Task: estimate the DFT (PBEsol) result for a neutral Al-on-Zr antisite in Zr2PtPdAl2 in P-6m2 (36-atom cell, from the pure elements) (remark: doubtful).
Answer: formation energy 0.76 eV

Q: What does DFT (PBEsol) give for a neutral vacancy on the Ta sublattice in ZrTaIr6 in P4/mmm (pure-element reservoirs, 32-atom supercell)?
A: The formation energy is 5.98 eV.

Task: estimate the OFR2 result for a neutral H interstitial in RhAsP in P1 (pure-element reservoirs, 36-atom supercell) (remark: doubtful: it includes the strain energy of another functional's geometry).
Answer: formation energy 1.07 eV

Task: estimate the DFT (r2SCAN) result for a neutral vacancy on the Co sublattice in CoAgCu in C2/m (pure-element reservoirs, 36-atom supercell).
Answer: formation energy 0.74 eV

Task: estimate the PET-OMat-S (machine-learned potential) result for a neutral vacancy on the Ga sublattice (site 1 of 4) in Y2ScGa9 in P4/mmm (pure-element reservoirs, 24-atom supercell).
Answer: formation energy 0.96 eV

Q: What does hybrid DFT (HSE06) give for neutral antisite Bi on the Sb sublattice in Ge2BiSbSe5 in Cm (pure-element reservoirs, 36-atom supercell) (remark: doubtful: it includes the strain energy of another functional's geometry)?
A: The formation energy is -0.33 eV.

Q: What does DFT (r2SCAN) give for a neutral Ni vacancy in Ti2Pt2NiCuZn2 in P-4m2 (32-atom cell, from the pure elements)?
A: The formation energy is 0.44 eV.

Q: What does SevenNet-0 (machine-learned potential) give for neutral antisite Sc on the Zr sublattice in ScZrTaO6 in P42nm (pure-element reservoirs, 36-atom supercell)?
A: The formation energy is 1.26 eV.